First-principles data

CH3O adsorbed on Ru(0001) precovered with 5.9 O per nm² (1.02 nm² cell) was studied in optB88-vdW//rev-vdW-DF2 (remark: the same calculation in rev-vdW-DF2 missed its lab check on clean surfaces), where its formation energy (against CH4(g), H2O(g) and H2(g)) equals 0.56 eV and its change in adsorption energy from the clean surface (positive if weaker) equals 0.28 eV.

The reaction Ga-O + NH3 → Ga-NH2 + H-O of one molecule with one Ga-O bond in vitreous Ga2O3 (representative scissile bond of 1.84 Å, attacked Ga center 4-fold coordinated by O, departing O 3-fold by Ga, angled 114° and 114° from that bond) was studied in PBE0-D3(BJ) on r2SCAN+rVV10 geometries (remark: barely checked against measurements; a learned potential made the glass; other bonds change too; probably about 0.2 eV too low, to judge by coupled cluster on molecules; the search is unsure in glasses with a metal; includes the molecule's move from another atom, where it may react more easily; the attacked bond doesn't fully break), where its activation barrier (from the molecule's lowest state beside the bond) equals 2.07 eV.

The calcium-fluorine pair (Ca_Al–F_O) in corundum (aluminum oxide) (charge -2, atom: Al with 1 F at 1.79 Å and 5 O at 1.89 to 2.02 Å, 1.8 Å from the defect) was studied in DFT (r2SCAN), where its Bader charge of Al (ground state) equals 2.44 e and its change in the Bader charge of Al (from the perfect crystal) equals -0.07 e.

Within r2SCAN-D4//ωB97X-D3(BJ), the gas-phase abstraction pathway from SiH2I2 + Br to SiHI2 + HBr (remark: the same calculation in ωB97M-V missed its lab check on activation energies; the saddle lies below the separated products) is found to have an activation enthalpy at 298 K (from separated reactants, doublet path) of -43.8 kJ/mol.

Within r2SCAN+rVV10, an iodine atom occupying a tellurium lattice site (I_Te) in Mg3CdTe4 [P-43m] (ordered phase of the alloy) is found to have a Bader charge of the I atom (defect charge +1) of -0.84 e and a Bader charge of the I atom (defect charge -1) of -0.88 e.

Within r2SCAN molecular dynamics, one impact of a neutral 25 eV Ar atom on β-Si3N4(0001) with 6.0 NH2 and 6.0 NH per nm² after 6.0 NH2 per nm² were exchanged for F (θ = 0° from the surface normal, impact parameter b = 0.14 Å (H, height 0.7 Å) and 0.53 Å (N, depth 0.2 Å), T_slab = 0 K, depth = 0 at the topmost host atom, negative above) (remark: the total energy wasn't well conserved; one trajectory, not a mean) is found to have a kinetic energy of the slab (at 226.1 fs) of 4.94 eV and a kinetic energy of the slab (at 266.8 fs) of 5.42 eV.

A Ga atom (bonded to 4 O; 3.55 Å from the defect) (the lower in coupling of 2 such) at an O vacancy with one H 2.2 Å away (charge -1; as H on metal; the missing O was bonded to 2 In and 1 Zn; the metals nearest to the vacant site are Zn at 1.7 Å, In at 2.0 Å, In at 2.4 Å, Zn at 2.9 Å and Ga at 3.5 Å) in amorphous indium gallium zinc oxide with an atomic ratio of In:Ga:Zn = 2:1:2 was studied in LAK on r2SCAN geometries (remark: such values missed their lab check; a learned potential made the glass; metals trap two of the electrons, and in HSE06 such forms are almost never as stable as charge +1), where its quadrupole coupling C_Q of ⁷¹Ga equals -19.8 MHz.

A Zn atom (bonded to 4 O at 1.89 to 2.05 Å) in a-In-Zn-O (cation ratio In:Zn = 1:3) (defect-free, melt-quenched sample 7) was studied in HSE06 on r2SCAN geometries (remark: such values missed their lab check; a learned potential made the glass), where its quadrupole coupling C_Q of ⁶⁷Zn equals -23.7 MHz.